Calculated properties

rhombohedral ScV2MoC3H [R3m, No. 160] was studied in r2SCAN, where its ρ(300 K) for 8 nm × 8 nm wire from r2SCAN equals 102.7 μΩ cm.

The (11-20) surface of Li2Zr3N4 [R-3m] was studied in r2SCAN, where its work function equals 2.64 eV.

Within HSE06+D3, trigonal In2CaSbAs [P-3m1, No. 164] is found to have a computed band gap of 0.29 eV.

Within r2SCAN+rVV10, tetragonal Ti2PbSrO6 [I4mm, No. 107] is found to have a computed band gap of 2.32 eV. In experiments on Pb0.5Sr0.5TiO3 (alloy), the optical gap is 3.55 eV (film).

Nd2PdSi3 [P6/mmm] was studied in r2SCAN, where its volume per atom equals 20.9 Å³/atom.

tetragonal BST50 (BaSrTi2O6) [P4/mmm, No. 123] was studied in Meep, on r2SCAN with the gap of HSE06, where its extinction ratio of the wire grid at 248 nm equals 23.3 dB and its 248 nm transmittance as a wire-grid polarizer equals 48 %.

tetragonal GaHg2CuS4 [I-4, No. 82] was studied in HSE06, where its minimum direct CB1–CB2 splitting near the CBM (HSE06, up to 5 eV) equals 2.22 eV.

rhombohedral CuCaSrSi [R3m, No. 160] was studied in r2SCAN+rVV10, where its volumetric mass density equals 3.15 g/cm^3, its E_compound − E_competing phases equals 67 meV per atom, its energy of cohesion equals 3.64 eV per atom and its total DOS at the Fermi energy equals 0.55 per eV per atom.

Within HSE06, cubic Pb8AgCs7 [Pa-3, No. 205] is found to have a computed band gap of 1.05 eV.

Within r2SCAN, tetragonal LaVO4 [I41/amd] is found to have a computed minimum direct band gap of 3.47 eV.

trigonal Al3Ca3SrSi5 [P3m1, No. 156] was studied in anisotropic Eliashberg theory in r2SCAN, where its Tc within anisotropic Migdal-Eliashberg theory at the r2SCAN level equals 7.2 K.

trigonal Fe4SrO7 [P312, No. 149] was studied in harmonic phonons (r2SCAN, with PBEsol+U's Born charges), where its frequency of the lowest-lying optic mode at the Brillouin-zone centre (r²SCAN, imaginary taken as negative) equals 60 cm-1, its highest Γ-point phonon frequency without LO-TO splitting (r2SCAN) equals 813 cm-1, its softest cell-doubling zone-boundary phonon in r2SCAN (imaginary frequencies given as negative) equals -32 cm-1, its largest-magnitude imaginary frequency in the r2SCAN phonon spectrum (shown as negative, 0 if none) equals -32 cm-1 and its r²SCAN maximum phonon frequency ω_max equals 847 cm-1.

Within r2SCAN, the (10-12) face of C14 Laves phase Tc2Y is found to have a work function of 3.23 eV.

Within r2SCAN, orthorhombic Sn3Ge [Pmn2_1, No. 31] is found to have an enthalpy of formation of 0.03 eV per atom.

Within r2SCAN, the (010) surface of AlGe2AsO8 [Immm] is found to have an ionisation energy of 8.22 eV.

tetragonal Zn2Au [I4/mmm, No. 139] was studied in r2SCAN, where its spin polarization of the current (negative for minority spin) equals 0.00 %, its ħω_p (minimum over directions) equals 8.54 eV, its plasma frequency maximized over polarization directions equals 8.76 eV, its resistivity–mean free path product equals 9.1 10⁻¹⁶ Ω m², its ρ_0λ along the optimal transport axis equals 9.0 10⁻¹⁶ Ω m² and its ρ × λ (worst-case axis) equals 9.3 10⁻¹⁶ Ω m².